First-principles data

## trirutile MgBi<sub>2</sub>O<sub>6</sub>, silver-for-bismuth substitution (Ag<sub>Bi</sub>), substitution level 1/8
HSE results
substitution energy: 6.23 eV

## HgSnS in P3m1, No. 156
r²SCAN results
volume: 27.4 Å³/atom

## HAlSO<sub>5</sub> in C2/c, No. 15
HSE results
calculated widest gap near the Fermi level: 7.929 eV
calculated gap between filled and empty levels: 7.929 eV

## MgPd<sub>8</sub>(1 0 0) surface in I4/mmm, No. 139, 8.2 Å thick film
HSE results
density of states within about 0.2 eV of the Fermi level: 0.772 states/eV per atom

## CrCo3 in P63/mmc, (0001) surface, 5.9 Å film
MEAM (force field) results
surface energy: 1.87 J/m2

## SnAsTe3, P substituting for As in a sheet, 1 in 7
GGA-PBEsol results
work function: 4.85 eV

## Cr<sub>4</sub>GeSe<sub>8</sub> in F-43m, No. 216, neutral interstitial selenium (Se<sub>i</sub>), 26 atoms/cell
r²SCAN results
largest shift of a host atom: 1.184 Å

## BaAlSnH(11-20) surface in P3m1, No. 156, 4.6 Å thick film
vdW-DF-cx results
remark: doubtful: it includes the strain energy of another functional's geometry
surface energy: 0.87 J/m2

## CaPdO<sub>3</sub> in Cmcm, No. 63, neutral antisite palladium on the calcium sublattice (Pd<sub>Ca</sub>), 30 atoms/cell
GW (G₀W₀@r2SCAN) results
calculated widest gap near the Fermi level: 1.206 eV
calculated gap between filled and empty levels: 1.206 eV

## PuB<sub>2</sub>C in R-3m, No. 166, neutral boron vacancy (V<sub>B</sub>), 24 atoms/cell
GGA-PBEsol results
largest shift of a host atom: 0.217 Å

## HfRu<sub>2</sub>In in P4/mmm, No. 123, neutral antisite indium on the hafnium sublattice (In<sub>Hf</sub>), 32-atom supercell, referenced to the pure elements
AM05 results
remark: doubtful: it includes the strain energy of another functional's geometry
defect formation energy: 1.79 eV

## K<sub>2</sub>CdSbH(0 1 0) surface in P2<sub>1</sub>/m, No. 11, 4.8 Å thick film
r²SCAN results
calculated smallest direct gap: 1.948 eV